crystal, symmetry, method, bulk modulus [GPa]
orthorhombic Sr2HfS4, Pbam, PET-MAD-S 1.6 (machine-learned potential), 59
monoclinic Hg2Zn7CdS4Se6, Cm, Stillinger-Weber (force field), 74
orthorhombic SrCa5HfO8, Immm, PBEsol, 105
tetragonal VWMoPd, I4mm, PET-MAD-S 1.6 (machine-learned potential), 206
orthorhombic Ti6W3CoNi2, Cmmm, PBEsol, 189
monoclinic Li2CaY3S6, C2/m, PBEsol, 62
cubic Mg4Zr4Pd3AuIn4, P-43m, PET-OMat-S (machine-learned potential), 91
orthorhombic Sr2SiO4, Fddd, rigid-ion Morse (force field), 70
monoclinic BeCd4Se2S3, C2, PBEsol, 63
monoclinic Co4Fe4PdPt3Ni4, C2/m, PET-OMat-S (machine-learned potential), 166
tetragonal MgAl2S4, I-42m, r2SCAN, 48
orthorhombic W5MoAlNi, Pmm2, PBEsol, 279
Zr2Mo2SiGe, P21/m, PBEsol, 187
hexagonal Y6RuGa2, P-62m, PBEsol, 65
orthorhombic Ni5Cu3Au, Imm2, MACE-MPA-0 (machine-learned potential), 162
monoclinic Al4Se3STe2, Cm, PET-OMAD-S+D3(BJ) (machine-learned potential), 28